DFT results

| compound | case | method | remark | result |
|---|---|---|---|---|
| free-standing rock-salt (Fm-3m) MgO(100) slab with 4 cation layers | bare | r2SCAN+rVV10 | not checked against measurements | ECN of cation layer 1 from each surface, averaged over the two sides 5.0; ECN of cation layer 2 from each surface, averaged over the two sides 6.0 |
| TaI5* + AlCl3* → AlCl3I* + TaI4* step on the (110) surface of Al3Ta with Al termination | - | RPBE//rev-vdW-DF2 | this method puts whole depositions too far uphill | energy of reaction with all species adsorbed separately -0.51 eV |
| the gas-phase abstraction Ir(EtCp)(cod) + OH → Ir(cyclo[C(CH2CH2)CHCHCHCH])(cod) + H2O | cod: 1,5-cyclooctadiene | PW6B95-D3(BJ)//ωB97X-D3(BJ) | the same calculation in ωB97M-V missed its lab check on activation energies | activation enthalpy ΔH‡ at 298 K for the doublet pathway from isolated reactants -24.9 kJ mol⁻¹ |
| BH3 on F/Mo(110) at an F precoverage of 7.1 atoms/nm² | 1.12 nm² cell | r2SCAN+rVV10//rev-vdW-DF2 | the same calculation in rev-vdW-DF2 missed its lab check on clean surfaces; the layer rearranges into a higher form than its reference, and a lower one may exist | binding energy to the surface (negative if bound) -2.78 eV; adsorption energy difference from the bare surface (positive if weaker) 0.40 eV |
| the first transition state in the aqueous cleavage of the Si-N bond of Si(NH2)(OH)2-NH2 (a cluster model of silicon nitride) by F⁻ | 3 further explicit waters, etchant at 1 mol/L, associative path; at this point: Si-F forms | ωB97M-V/SMD//B3LYP-D4 | - | Wiberg bond order (WBO) of the silicon–nitrogen bond to the leaving group 0.76; intrinsic atomic orbital (IAO) charge on the Si center 1.84 e; IAO partial charge of the leaving nitrogen atom -1.02 e; Wiberg bond index (WBI) for the incipient Si–F bond 0.15 |
| reaction [Zn(H2O)6]²⁺ + HS⁻ ⇌ [Zn(HS)(H2O)4]⁺ + 2 H2O in aqueous solution | ligand, in any protonation state: sulfide | ωB97M-V/SMD//B3LYP-D4 with 12 explicit outer waters plus a DLPNO-CCSD(T) correction found without them | the same calculation in ωB97M-V/SMD missed its lab check; the method's mean absolute error on like measurements is 2.3 log units | base-10 logarithm of the binding constant K at 25 °C 8.1 |
| amorphous In-Ga-Zn oxide (In:Ga:Zn = 1:1:2) | O atom (bonded to 1 In and 2 Ga; 2.79 Å from the defect) at an O vacancy holding one H (charge +1; as H on metal; the missing O was bonded to 1 Ga and 2 Zn; nearest metals Ga at 1.8 Å, Zn at 2.0 Å, Zn at 2.5 Å, Zn at 3.5 Å and Zn at 3.7 Å) | LAK on r2SCAN geometries | such values missed their lab check; a learned potential made the glass | ¹⁷O quadrupolar coupling constant C_Q 5.60 MHz |
| (101) face of alpha-cristobalite SiO2 carrying 4.9 hydroxyls per square nanometre as single silanols | C atom (in C4H12NSi; bonded to 3 H and N; one of 2 alike) of the adsorbed product of the step O-H* + SiMe2(NMe2)2 → O-SiMe2(NMe2)* + HNMe2, coverage 0.61 per nm² | r2SCAN+rVV10 | the product may have lower forms | length of the shortest carbon–hydrogen bond 1.09 angstrom; largest bond length d(C–H) 1.10 angstrom; C–N bond length 1.47 angstrom; height h above the top non-H atom of the adsorbate-free slab 1.7 angstrom |